Simulation summary

GGA-PBEsol run on hafnium mononitride (HfN) (P63/mmc, #194), -1.5% (0001) biaxial strain (remark: doubtful: the k-mesh, or the interpolation on it, may be too coarse) finished: mean density of states in a window of roughly ±0.2 eV centred on E_F = 0.265 states/eV per atom, Fermi velocity averaged over the Fermi surface = 5.462 10⁵ m/s
MACE-MPA-0 (machine-learned potential) run on YBiH2O4 (Pm, #6) finished: E_f = -2.05 eV atom⁻¹